First-principles data

formula; system; method; remark; result
amorphous In-Ga-Zn oxide (In:Ga:Zn = 3:1:1); "O atom (bonded to 3 In and 1 Ga; 2.88 Å from the defect) at an O vacancy holding one H (charge -1; as H on metal; the missing O was bonded to 2 In and 2 Zn; nearest metals Ga at 1.6 Å, In at 1.6 Å, Zn at 2.1 Å, Ga at 3.2 Å and Zn at 3.4 Å)"; DFT (r2SCAN); "such values missed their lab check; a learned potential made the glass; it may ionize in a larger cell; metals trap two of the electrons, and in HSE06 such forms are almost never as stable as charge +1"; "¹⁷O quadrupole coupling constant (C_Q) -1.83 MHz; quadrupolar asymmetry parameter ηQ 0.75"
amorphous indium-gallium oxide (3:1 In:Ga); O atom (bonded to 2 In and 1 Ga at 1.93 to 2.14 Å), defect-free, quenched sample 4; r2SCAN with semicore states; "such values missed their lab check; a learned potential made the glass"; ¹⁷O quadrupole coupling constant (C_Q) 5.80 MHz